| formula | space group | system | method | result |
|---|---|---|---|---|
| Al2NiIrCo4 | Cmmm | - | MACE-MPA-0 (machine-learned potential) | K0 178 GPa |
| TiPdNi4 | F-43m | +2.4% uniaxial strain along [001] | PBEsol | mean atomic volume 11.9 Å³/atom |
| Ag2CaBaAs2 | P-3m1 | - | HSE06 | calculated smallest valence-to-conduction band gap at the same k-point 0.531 eV |
| GaTlCl6 | C2 | - | HSE06+D3 | onset energy of strong light absorption (abs. coeff. 10/μm) 4.183 eV; reflectance (589 nm) 9.852 %; real part of the complex refractive index at 589 nm 1.915; extinction coefficient k at 589 nm 0.000; real part of the complex refractive index at 193 nm 1.839; extinction coefficient k at 193 nm 0.681 |
| AuLaO2 | P2/c | - | MACE-MPA-0+D3(BJ) (machine-learned potential) | lowest zone-centre optic mode frequency (negative when imaginary) 12.30 1/cm |
| Ba2BiTaO6 | R-3 | +3.6% shear strain between [1-100] and [0001] | r2SCAN | energy relative to the unstrained structure 2.306 meV atom⁻¹; shear stress 1.643 GPa |
| Cs2CaCd2S4 | C2/m | - | PET-OMAD-S (machine-learned potential) | K0 28 GPa |
| AlCoPtY3Mg3 | P-6 | - | MACE-MPA-0 (machine-learned potential) | elastic stiffness constant C44 51.05 GPa; ν (Hill average) 0.340; polycrystalline P-wave velocity 4.140 km/s; polycrystalline transverse sound velocity 2.040 km/s; Debye temperature (elastic) 243.5 K |